[ωB97X-D3(BJ)] gaseous PCl2(NiPr2), name: dichloro(diisopropylamino)phosphine: Hirshfeld charge on the P atom = 0.22 e, Hirshfeld charge on each Cl atom = -0.13 e, Hirshfeld charge on the diisopropylamido ligand = 0.03 e